Simulation summary

| Compound | Space group | System | Method | Remark | Result |
|---|---|---|---|---|---|
| Al1 C2 Cr3 | P6₃/mmc | (101̄0)-oriented surface | RPBE | - | energy of adsorption of OH (GGA-RPBE) -0.79 eV; energy of adsorption of CO (GGA-RPBE) -1.35 eV; OH adsorption energy minus CO adsorption energy using the RPBE functional 0.55 eV |
| Ca1 Zn11 | I4₁/amd | - | RPBE | relaxed again to a volume 9% larger than its try's | energy of adsorption of OH (GGA-RPBE) -0.91 eV; Cl adsorption energy (RPBE) -1.61 eV; energy of adsorption of Cl minus that of OH using the Hammer–Hansen–Nørskov revised PBE (RPBE) functional -0.703 eV |
| La2Ir2Cu | Immm | (001) surface | RPBE | - | energy of adsorption of OH (GGA-RPBE) -1.70 eV; energy of adsorption of OOH (GGA-RPBE) 1.42 eV; OH adsorption energy minus OOH adsorption energy using the RPBE functional -3.112 eV |
| permingeatite (Cu₃SbSe₄) | - | (102)-oriented surface | RPBE | - | energy of adsorption of OH (GGA-RPBE) 0.68 eV; F adsorption energy (RPBE) 0.32 eV; RPBE adsorption energy difference (OH minus F) 0.36 eV |
| C2 Nb2 Ta1 | Immm | (010)-oriented surface, slab: large | RPBE | - | energy of adsorption of OH (GGA-RPBE) -1.646 eV |
| Tm1 Zr5 | P6̄2m | (0001)-oriented surface, slab: large | RPBE | - | energy of adsorption of OH (GGA-RPBE) -2.21 eV |
| Au1 Pd2 | C2/c | (001)-oriented surface, slab: large | RPBE | - | energy of adsorption of OH (GGA-RPBE) 1.08 eV; energy of adsorption of OOH (GGA-RPBE) 4.12 eV; OH adsorption energy minus OOH adsorption energy using the RPBE functional -3.043 eV |
| gamma-TiAl | P4/mmm | (110) surface | RPBE | - | energy of adsorption of OH (GGA-RPBE) -0.96 eV; Cl adsorption energy (RPBE) -1.46 eV; energy of adsorption of Cl minus that of OH using the Hammer–Hansen–Nørskov revised PBE (RPBE) functional -0.505 eV |
| K1 Pt2 Te3 | R3̄m | (0001)-oriented surface | RPBE | relaxed again to a c axis 10% longer than its try's | energy of adsorption of OH (GGA-RPBE) 1.20 eV; energy of adsorption of OOH (GGA-RPBE) 4.32 eV; OH adsorption energy minus OOH adsorption energy using the RPBE functional -3.117 eV |
| Pd6 Sc1 Sn1 | P4/mmm | (201)-oriented surface | RPBE | - | energy of adsorption of OH (GGA-RPBE) -0.61 eV |
| Ge2 Ni3 Zr1 | C2/m | (100)-oriented surface | RPBE | - | energy of adsorption of OH (GGA-RPBE) -1.11 eV; Cl adsorption energy (RPBE) -1.74 eV; energy of adsorption of Cl minus that of OH using the Hammer–Hansen–Nørskov revised PBE (RPBE) functional -0.638 eV |
| ZrZn3 | P63/mmc | (0001) surface, slab: large | RPBE | - | energy of adsorption of OH (GGA-RPBE) -1.63 eV |